Relaxed structures from a DFT study of a Si dangling bond (backed by two Si and one Ge) near the interface of SiO2 on Si0.5Ge0.5(001) strained to Si

They can include metastable forms and reference structures, such as a clean host or a free molecule. Learned potentials proposed many of the starting structures, and made any amorphous part.

A reaction's end (Ge44H8O70Si89), relaxed in r2SCAN:
211
Lattice="10.8886 0 0 0 10.8886 0 0.5626 0.159 30.5215" pbc="T T T"
O 8.387 2.683 0.238
O 2.771 8.277 0.187
Si 4.413 4.163 0.566
Si 1.671 7.112 0.593
Si 1.315 1.263 0.732
Si 7.286 1.558 0.741
Si 3.899 9.395 0.681
Si 9.445 3.801 0.841
Si 7.536 7.434 0.771
Si 9.193 9.165 0.826
Si 2.819 5.418 1.835
Ge 5.613 8.271 1.95
Ge 5.722 2.828 2.021
Si 8.297 5.522 1.979
Ge 0.149 8.234 2.017
Si 2.79 0.035 2.063
Si 8.277 10.873 2.143
Ge 0.088 2.653 2.19
Ge 4.206 6.787 3.301
Ge 4.226 1.433 3.371
Si 1.541 4.112 3.378
Ge 9.688 6.804 3.445
Si 7.017 4.18 3.463
Si 1.49 9.571 3.47
Si 6.879 9.58 3.498
Ge 9.615 1.3 3.591
Si 2.886 2.801 4.794
Ge 5.553 5.452 4.828
Si 2.882 8.189 4.759
Si 8.297 8.215 4.812
Ge 5.532 0.04 4.882
Si 8.31 2.796 4.872
Ge 0.172 5.412 4.85
Ge 0.133 10.827 4.953
Ge 1.549 1.407 6.229
Si 4.191 4.112 6.247
Ge 1.563 6.834 6.223
Ge 6.966 6.841 6.231
Si 4.158 9.532 6.228
Ge 6.959 1.42 6.265
Si 9.664 4.09 6.268
Si 9.602 9.503 6.294
Si 8.298 5.43 7.629
Ge 5.573 8.232 7.645
Si 2.836 10.873 7.634
Ge 0.157 2.76 7.675
Ge 5.577 2.796 7.67
Si 2.863 5.444 7.654
Ge 0.146 8.186 7.655
Si 8.281 10.887 7.661
Ge 4.176 1.375 9.026
Ge 9.646 6.784 9.045
Ge 9.632 1.367 9.078
Si 1.544 4.098 9.065
Si 6.981 4.115 9.071
Ge 4.199 6.828 9.072
Si 1.508 9.547 9.057
Si 6.943 9.565 9.067
Si 8.296 8.186 10.407
Si 2.882 2.76 10.458
Si 8.301 2.772 10.483
Ge 5.598 5.435 10.485
Ge 11.028 5.396 10.466
Si 2.85 8.227 10.464
Ge 5.545 10.908 10.46
Ge 11.02 10.858 10.49
Si 9.591 9.494 11.831
Ge 1.558 1.372 11.867
Ge 6.909 1.417 11.886
Si 4.217 4.084 11.88
Si 9.659 4.08 11.897
Ge 1.536 6.793 11.856
Ge 7.003 6.83 11.881
Si 4.165 9.587 11.871
Ge 10.953 8.126 13.221
Ge 5.582 8.259 13.214
Si 8.211 10.816 13.185
Ge 11.064 2.738 13.279
Si 2.904 5.424 13.267
Si 8.336 5.428 13.299
Si 2.859 10.901 13.337
Ge 5.555 2.804 13.387
Ge 9.597 1.255 14.514
Ge 4.266 6.859 14.634
Si 1.452 9.451 14.565
Si 1.588 4.085 14.668
Si 6.91 9.55 14.689
Ge 4.168 1.403 14.841
Si 7.017 4.156 14.754
Ge 9.639 6.787 14.775
Si 10.929 10.726 15.871
Si 8.369 2.664 15.979
Si 2.796 8.173 15.974
Ge 11.121 5.388 16.109
Ge 5.813 5.716 16.13
Si 8.266 8.246 16.096
Si 3.017 3.001 16.236
Ge 5.609 10.89 16.2
O 1.081 0.902 16.562
Si 10.074 3.607 17.264
Si 7.311 1.171 17.437
Si 4.23 4.608 17.37
Si 1.827 6.585 17.403
Si 3.969 9.596 17.378
Si 9.44 9.76 17.39
Si 0.801 1.996 17.725
O 2.293 2.654 17.727
Ge 6.947 7.183 17.785
O 3.067 5.643 17.921
O 8.409 10.934 17.931
H 3.054 10.545 18.072
H 9.643 3.996 18.619
O 6.812 2.017 18.741
O 5.016 3.982 18.652
O 1.115 7.218 18.724
O 9.996 8.966 18.72
Si 5.335 8.539 18.903
O 11.217 1.163 19.032
Si 6.323 3.41 19.404
O 7.546 4.485 19.452
O 9.603 6.413 19.477
Si 10.643 7.67 19.461
Si 8.019 6.037 19.67
O 5.926 9.838 19.741
O 4.777 7.501 20.057
Si 10.933 1.205 20.621
O 5.848 3.106 20.902
O 9.344 1.142 20.989
O 11.057 8.122 20.958
O 0.676 2.585 21.138
Si 5.646 10.387 21.245
O 4.666 0.776 21.321
O 7.758 6.356 21.257
O 0.723 10.759 21.26
O 3.26 2.945 21.54
Si 4.576 7.643 21.664
Si 4.726 2.334 21.764
O 1.573 4.954 21.853
Si 10.961 9.423 21.915
O 7.057 10.85 21.852
Si 1.771 3.336 22.048
O 3.048 7.244 22.005
Si 8.608 0.231 22.123
O 4.94 9.175 22.069
O 9.383 9.699 22.182
O 5.53 6.647 22.502
Si 7.041 6.11 22.697
Si 2.317 6.038 22.797
O 7.047 4.541 23.132
O 5.242 2.525 23.291
O 0.825 9.142 23.308
O 8.727 0.97 23.546
O 1.466 2.831 23.551
O 3.442 5.157 23.563
O 1.331 6.649 23.918
O 7.721 6.965 23.898
Si 6.248 3.507 24.105
H 1.944 3.206 24.296
Si 0.693 8.028 24.47
O 10.04 7.75 24.784
Si 8.114 1.208 25.012
O 7.236 2.571 24.979
O 5.378 4.413 25.129
Si 3.927 5.106 25.093
Si 8.606 7.21 25.232
O 7.218 10.809 25.468
O 3.987 6.612 25.664
O 2.809 4.181 25.822
O 1.409 8.549 25.806
O 9.372 1.408 26.003
O 8.763 5.799 26.026
O 5.46 8.819 26.116
O 7.984 8.356 26.215
Si 6.887 9.539 26.427
H 2.854 10.543 26.395
O 0.842 2.623 26.611
Si 4.588 7.615 26.785
Si 2.198 9.361 26.962
Si 10.245 2.181 27.111
Si 2.081 3.532 27.108
O 9.496 3.575 27.462
Si 9.034 5.13 27.479
O 3.338 8.331 27.544
O 5.532 6.691 27.722
O 3.134 2.569 27.861
O 5.292 4.096 27.854
O 6.858 10.099 27.962
O 1.644 4.743 28.079
O 1.15 9.85 28.103
O 5.434 1.441 28.201
O 10.217 6.016 28.19
O 10.434 1.121 28.332
O 7.65 5.146 28.291
Si 4.599 2.788 28.5
Si 6.077 5.377 28.487
Si 6.164 0.241 29.01
Si 0.62 5.526 29.052
H 8.479 8.023 29.134
Si 11.089 10.723 29.083
H 5.843 8.074 29.617
O 7.881 7.471 29.653
H 5.155 7.831 29.71
O 9.959 9.732 29.73
O 1.433 6.736 29.766
O 7.298 0.917 29.944
O 5.045 10.38 29.907
O 4.481 3.105 30.087
O 10.953 4.483 30.143
O 5.745 5.394 30.088
H 2.463 2.346 30.285
O 1.015 0.335 30.378

A reaction's end (Ge44H8O70Si89), relaxed in HSE06:
211
Lattice="10.8886 0 0 0 10.8886 0 0.5626 0.159 30.5215" pbc="T T T"
O 2.885 8.143 0.159
O 8.391 2.642 0.291
Si 4.432 4.145 0.616
Si 1.723 7.062 0.613
Si 3.955 9.31 0.631
Si 1.353 1.276 0.761
Si 7.298 1.51 0.78
Si 7.547 7.362 0.803
Si 9.187 9.128 0.828
Si 9.456 3.753 0.883
Si 2.838 5.382 1.882
Ge 5.733 2.785 2.048
Si 8.333 5.488 2.018
Ge 0.179 8.214 2
Ge 5.642 8.228 1.958
Si 2.828 10.862 2.018
Ge 0.121 2.633 2.235
Si 8.29 10.824 2.174
Ge 4.229 6.758 3.321
Ge 4.23 1.382 3.37
Si 1.561 4.09 3.421
Si 7.033 4.147 3.481
Ge 9.731 6.782 3.452
Si 1.52 9.544 3.457
Si 6.887 9.545 3.515
Ge 9.635 1.261 3.607
Si 2.905 2.76 4.804
Ge 5.572 5.423 4.843
Si 2.9 8.166 4.761
Si 8.319 8.184 4.81
Si 8.33 2.766 4.878
Ge 0.194 5.395 4.875
Ge 5.54 10.898 4.89
Ge 0.165 10.793 4.954
Ge 1.565 1.378 6.24
Si 4.206 4.079 6.25
Ge 1.587 6.816 6.234
Ge 6.987 6.814 6.236
Si 4.167 9.506 6.236
Ge 6.973 1.391 6.265
Si 9.677 4.066 6.273
Si 9.621 9.475 6.289
Si 8.313 5.402 7.632
Ge 5.589 8.207 7.643
Si 2.85 10.846 7.641
Ge 0.169 2.737 7.676
Ge 5.593 2.77 7.67
Si 2.882 5.415 7.654
Ge 0.159 8.163 7.656
Si 8.3 10.859 7.654
Ge 4.188 1.353 9.025
Ge 9.657 6.762 9.043
Ge 9.641 1.345 9.074
Si 1.556 4.077 9.062
Si 6.994 4.092 9.067
Ge 4.213 6.806 9.069
Si 1.517 9.526 9.055
Si 6.958 9.544 9.06
Si 8.305 8.167 10.399
Si 2.892 2.741 10.45
Si 8.309 2.751 10.476
Ge 5.611 5.413 10.476
Ge 11.04 5.378 10.46
Si 2.857 8.206 10.455
Ge 11.03 10.839 10.482
Ge 5.56 10.887 10.453
Ge 1.543 6.779 11.849
Si 9.598 9.479 11.818
Ge 1.565 1.354 11.857
Ge 6.918 1.401 11.881
Si 4.224 4.068 11.865
Si 9.663 4.063 11.883
Ge 7.01 6.813 11.87
Si 4.168 9.571 11.855
Si 2.913 5.408 13.248
Ge 10.958 8.117 13.211
Ge 5.581 8.241 13.193
Si 8.223 10.799 13.173
Ge 11.066 2.724 13.259
Si 8.342 5.41 13.282
Si 2.866 10.883 13.322
Ge 5.557 2.789 13.373
Ge 9.606 1.245 14.502
Si 1.589 4.073 14.639
Ge 4.261 6.848 14.617
Si 1.459 9.444 14.557
Si 7.016 4.145 14.734
Si 6.909 9.535 14.659
Ge 4.167 1.388 14.823
Ge 9.635 6.777 14.753
Si 10.931 10.714 15.861
Si 8.365 2.654 15.953
Si 2.799 8.163 15.964
Ge 11.128 5.383 16.07
Ge 5.809 5.708 16.105
Si 8.246 8.227 16.066
Si 3.007 2.99 16.205
Ge 5.612 10.873 16.169
O 1.069 0.859 16.603
Si 10.074 3.607 17.215
Si 4.222 4.593 17.337
Si 9.424 9.738 17.347
Si 7.311 1.154 17.404
Si 1.825 6.572 17.383
Si 3.978 9.588 17.359
Si 0.792 2.006 17.712
O 2.284 2.655 17.69
Ge 6.932 7.172 17.759
O 3.064 5.628 17.89
O 8.41 10.92 17.889
H 3.065 10.545 18.041
O 5.01 3.952 18.605
H 9.654 4.011 18.567
O 6.794 1.988 18.705
O 1.102 7.194 18.699
O 9.989 8.938 18.66
Si 5.333 8.543 18.899
O 11.195 1.259 19.057
Si 6.313 3.385 19.361
O 7.543 4.448 19.372
Si 10.632 7.66 19.428
O 9.593 6.404 19.452
Si 8.013 5.999 19.606
O 5.929 9.841 19.728
O 4.757 7.526 20.054
Si 10.918 1.267 20.643
O 5.831 3.098 20.859
O 11.046 8.152 20.91
O 9.332 1.209 21.018
O 0.666 2.629 21.198
O 7.707 6.295 21.176
Si 5.636 10.413 21.22
O 0.697 10.796 21.226
O 4.635 0.788 21.269
O 3.251 2.986 21.521
Si 4.703 2.34 21.725
Si 4.575 7.675 21.662
O 7.036 10.907 21.825
O 1.581 4.991 21.942
Si 10.934 9.455 21.863
O 3.052 7.279 22.019
Si 8.59 0.256 22.112
Si 1.782 3.371 22.087
O 4.938 9.209 22.057
O 9.351 9.72 22.101
O 5.548 6.698 22.491
Si 7.031 6.076 22.632
Si 2.318 6.106 22.855
O 6.951 4.517 23.073
O 5.204 2.502 23.257
O 0.79 9.197 23.261
O 8.726 0.924 23.566
O 1.533 2.84 23.587
O 3.455 5.27 23.642
O 7.834 6.848 23.783
O 1.337 6.749 23.958
Si 6.196 3.49 24.072
H 1.978 3.257 24.328
Si 0.654 8.128 24.461
O 10.003 7.833 24.738
O 7.226 2.589 24.921
Si 8.082 1.221 25.005
O 5.34 4.353 25.142
Si 3.931 5.125 25.163
Si 8.586 7.239 25.159
O 7.119 10.873 25.452
O 2.764 4.216 25.841
O 4.079 6.574 25.84
O 1.353 8.701 25.783
O 7.683 8.337 25.912
O 9.325 1.451 26.015
O 8.794 5.88 26.041
O 5.292 8.939 26.297
Si 6.788 9.581 26.379
H 2.91 10.574 26.412
O 0.799 2.668 26.687
Si 4.51 7.67 26.95
Si 2.156 9.448 26.969
Si 10.177 2.233 27.132
Si 2.092 3.526 27.134
O 9.385 3.619 27.46
Si 9.018 5.2 27.485
O 9.739 8.527 27.468
O 3.173 8.321 27.592
O 3.212 2.588 27.819
H 10.261 7.809 27.833
O 5.369 4.158 27.913
O 6.953 10.134 27.915
O 5.427 6.85 28.021
O 1.193 10.025 28.136
O 1.709 4.701 28.165
O 10.276 5.961 28.221
H 9.274 8.874 28.232
O 5.476 1.454 28.268
O 7.657 5.399 28.331
O 10.353 1.189 28.365
Si 4.654 2.823 28.509
Si 6.067 5.47 28.587
Si 6.216 0.205 28.999
Si 0.655 5.458 29.11
Si 11.067 10.818 29.104
O 1.439 6.676 29.826
O 9.965 9.822 29.787
O 5.135 10.206 29.823
H 7.829 7.293 29.888
O 7.302 0.859 29.998
O 4.484 3.144 30.088
O 10.95 4.418 30.171
O 5.796 5.394 30.192
H 2.535 2.357 30.335
O 0.975 0.437 30.403

A reaction's end (Ge44H8O70Si89), relaxed in HSE06:
211
Lattice="10.8886 0 0 0 10.8886 0 0.5626 0.159 30.5215" pbc="T T T"
O 2.877 8.175 0.153
O 8.361 2.685 0.263
Si 4.424 4.162 0.605
Si 1.729 7.067 0.566
Si 1.298 1.256 0.705
Si 3.923 9.349 0.656
Si 7.286 1.552 0.79
Si 9.411 3.819 0.839
Si 7.427 7.482 0.844
Si 9.141 9.181 0.861
Si 2.836 5.415 1.873
Si 2.78 0.01 2.012
Ge 5.701 2.802 2.05
Si 8.249 5.536 1.975
Ge 0.152 8.219 1.96
Ge 5.564 8.291 2.043
Ge 0.088 2.67 2.166
Si 8.278 10.89 2.196
Ge 4.199 1.4 3.368
Si 1.538 4.107 3.383
Ge 4.183 6.782 3.356
Ge 9.682 6.804 3.415
Si 1.484 9.553 3.436
Si 7.003 4.179 3.469
Si 6.87 9.604 3.538
Ge 9.634 1.324 3.604
Si 2.875 2.787 4.791
Ge 0.157 5.413 4.837
Ge 5.549 5.445 4.848
Si 2.855 8.193 4.773
Si 8.299 8.215 4.803
Ge 5.511 0.048 4.908
Si 8.306 2.808 4.874
Ge 0.143 10.819 4.936
Ge 1.546 1.397 6.23
Si 4.177 4.102 6.246
Ge 1.539 6.833 6.224
Ge 6.969 6.842 6.231
Si 4.139 9.529 6.237
Ge 6.951 1.433 6.267
Si 9.656 4.098 6.268
Si 9.598 9.507 6.282
Si 2.849 5.441 7.645
Si 8.295 5.432 7.631
Ge 5.566 8.229 7.64
Si 2.829 10.872 7.642
Si 8.274 10.888 7.649
Ge 0.148 2.757 7.665
Ge 5.568 2.802 7.673
Ge 11.019 8.19 7.652
Ge 4.171 1.376 9.026
Ge 9.636 6.788 9.045
Ge 9.621 1.368 9.07
Si 1.535 4.096 9.056
Si 6.976 4.12 9.067
Ge 4.189 6.825 9.063
Si 1.497 9.546 9.053
Si 6.938 9.567 9.057
Si 2.873 2.763 10.449
Si 8.284 8.191 10.4
Si 8.291 2.773 10.474
Ge 5.59 5.438 10.476
Ge 11.023 5.398 10.457
Si 2.84 8.227 10.454
Ge 5.543 10.908 10.454
Ge 11.01 10.859 10.48
Ge 1.53 6.795 11.849
Si 9.581 9.497 11.819
Ge 1.55 1.372 11.855
Ge 6.904 1.419 11.881
Si 4.209 4.086 11.866
Si 9.649 4.083 11.883
Ge 6.993 6.834 11.871
Si 4.154 9.589 11.856
Ge 10.943 8.132 13.21
Ge 5.569 8.262 13.198
Si 8.207 10.816 13.176
Ge 11.054 2.742 13.259
Si 2.901 5.426 13.252
Si 8.327 5.429 13.283
Si 2.852 10.901 13.322
Ge 5.545 2.808 13.374
Ge 9.595 1.259 14.501
Si 1.581 4.086 14.642
Ge 4.257 6.861 14.622
Si 1.447 9.457 14.554
Si 7.008 4.16 14.736
Si 6.899 9.551 14.67
Ge 4.158 1.403 14.825
Ge 9.626 6.791 14.758
Si 10.922 10.729 15.859
Si 8.359 2.667 15.954
Si 2.789 8.176 15.96
Ge 11.117 5.391 16.076
Ge 5.808 5.722 16.114
Si 8.243 8.243 16.076
Si 3.003 3.005 16.21
Ge 5.602 10.89 16.179
O 1.066 0.882 16.585
Si 10.067 3.613 17.228
Si 4.22 4.607 17.345
Si 7.305 1.173 17.411
Si 1.819 6.582 17.378
Si 3.966 9.598 17.359
Si 9.421 9.756 17.356
Si 0.791 2.01 17.713
O 2.28 2.666 17.695
Ge 6.935 7.183 17.776
O 3.059 5.642 17.892
O 8.403 10.938 17.897
H 3.053 10.548 18.052
O 5.011 3.976 18.619
H 9.636 4.018 18.577
O 6.802 2.019 18.711
O 1.098 7.209 18.693
O 9.985 8.956 18.673
Si 5.324 8.547 18.891
O 11.215 1.23 19.05
Si 6.314 3.409 19.375
O 7.539 4.48 19.414
Si 10.634 7.673 19.43
O 9.594 6.42 19.467
Si 8.015 6.026 19.653
O 5.915 9.846 19.721
O 4.761 7.523 20.05
Si 10.936 1.246 20.635
O 5.839 3.113 20.873
O 11.061 8.15 20.913
O 9.349 1.183 21
O 0.683 2.611 21.181
O 7.757 6.314 21.242
Si 5.643 10.403 21.221
O 0.717 10.785 21.244
O 4.66 0.788 21.293
O 3.267 2.963 21.552
Si 4.729 2.34 21.746
Si 4.582 7.667 21.657
O 7.055 10.876 21.812
O 1.603 4.97 21.917
Si 10.951 9.442 21.875
O 3.061 7.264 22.016
Si 8.604 0.242 22.099
Si 1.788 3.351 22.084
O 4.946 9.198 22.057
O 9.371 9.709 22.12
O 5.549 6.681 22.483
Si 7.042 6.109 22.685
Si 2.344 6.074 22.837
O 7.009 4.554 23.156
O 5.255 2.511 23.267
O 0.797 9.161 23.275
O 8.723 0.934 23.541
O 1.508 2.836 23.584
O 3.482 5.239 23.625
O 1.353 6.699 23.941
O 7.751 6.966 23.862
Si 6.236 3.487 24.11
H 1.954 3.247 24.328
Si 0.689 8.075 24.46
O 10.046 7.773 24.788
Si 8.115 1.189 25.002
O 7.242 2.551 24.958
O 5.35 4.332 25.166
Si 3.938 5.1 25.156
Si 8.614 7.212 25.206
O 7.21 10.799 25.463
O 2.761 4.194 25.818
O 4.07 6.558 25.819
O 1.403 8.639 25.775
O 9.383 1.393 25.981
O 8.769 5.796 25.988
O 7.965 8.342 26.184
O 5.45 8.827 26.228
Si 6.897 9.539 26.437
H 2.819 10.606 26.491
O 0.858 2.575 26.666
Si 4.576 7.632 26.918
Si 2.153 9.397 26.986
Si 10.229 2.167 27.108
Si 2.125 3.47 27.113
O 9.451 3.557 27.418
Si 9.071 5.135 27.435
O 3.274 8.353 27.564
O 3.274 2.554 27.771
O 5.418 4.152 27.931
O 10.361 5.942 28.043
O 5.478 6.799 27.977
O 6.954 10.125 27.962
O 1.065 9.835 28.114
O 1.726 4.607 28.168
O 10.371 1.116 28.339
O 5.515 1.466 28.294
O 7.728 5.296 28.309
Si 4.682 2.832 28.513
Si 6.15 5.459 28.598
Si 6.221 0.214 29.036
Si 0.681 5.467 29.033
Si 11.02 10.721 29.097
H 7.926 8.288 29.215
O 1.57 6.632 29.729
H 9.916 7.112 29.796
O 7.581 7.577 29.763
O 9.885 9.764 29.771
O 5.127 10.234 29.854
O 7.317 0.85 30.03
O 4.441 3.169 30.082
O 10.888 4.507 30.125
H 2.47 2.3 30.236
O 5.849 5.377 30.199
O 0.971 0.337 30.374
H 10.224 7.042 30.472
